DFT results

We ran DFT-HSE06 on the (100) surface of Hg2Zn3Se5 (space group Imm2) (8.2 Å film) and found that its calculated minimum direct band gap is 2.053 eV. We ran rVV10 on a two-dimensional crystal of Li₂PdBr₆ (space group P3̄1m) (2-layer slab) and found that its valence band maximum below the vacuum level is 7.11 eV. We ran HSE12s on the (110) surface of MgZr₂Mo (space group P4/mmm) (t_film = 4.8 Å) and found that its calculated bandgap energy is 0.00 eV. We ran rigid-ion Morse (force field) on the (0001) surface of CoTiO₃ (space group R3̄) (t_film = 9.2 Å) and found that its specific surface energy is 0.98 J/m².